Compound; Functional; Conduction band offset ΔEc (positive if lower in In0.3125Ga0.6875As0.6875P0.3125) [eV]; Valence band offset ΔEv (positive if lower in In0.5625Al0.4375P) [eV]; Calculated band gap of In0.3125Ga0.6875As0.6875P0.3125 [eV]; Calculated band gap of In0.5625Al0.4375P [eV]
In0.3125Ga0.6875As0.6875P0.3125/InAlP (In content 56.25%) (substrate: GaAs(001)); HSE06 + spin-orbit coupling; 0.318; 0.641; 1.24; 2.20